DFT results

We ran DFT (PBE) on AuInPd2 (P3m1, no. 156) and found that its electronic DOS in a window of about ±0.2 eV centered on the Fermi energy is 0.518 states/eV per atom and its mean Fermi velocity ⟨vF⟩ is 5.396 10⁵ m/s. We ran DFT (PBE) on AgTi3 (I4/mmm) and found that its electronic DOS in a window of about ±0.2 eV centered on the Fermi energy is 1.511 states/eV per atom and its mean Fermi velocity ⟨vF⟩ is 1.919 10⁵ m/s. When HfSiC2 (P-4m2) (on the lattice of GeSiC2) is calculated with DFT (PBE), the electronic DOS in a window of about ±0.2 eV centered on the Fermi energy is 0.076 states/eV per atom. When AlB2-type NbB2 (P6/mmm) is calculated with DFT (PBEsol), the electronic DOS in a window of about ±0.2 eV centered on the Fermi energy is 0.331 states/eV per atom, the mean Fermi velocity ⟨vF⟩ is 8.339 10⁵ m/s, the orientationally averaged unscreened plasma frequency is 8.497 eV, the Drude plasma frequency for light polarized in the basal plane is 8.357 eV, the Drude plasma energy ħω_p along the c axis is 8.770 eV and the orientationally averaged ρλ figure of merit is 6.070 10⁻¹⁶ Ω m².